{"compound": "Ca3Ag3As2P", "space_group": "P3", "method": "DFT (PBEsol)", "energy per atom referenced to the P-62m atomic arrangement [meV/atom]": -2.706}